Computed values

According to RPBE, the (31-44) twin interface in Ti (hcp) (remark: not checked against measurements; may depend on the cell's size) has a work of separation of 2.98 J/m2.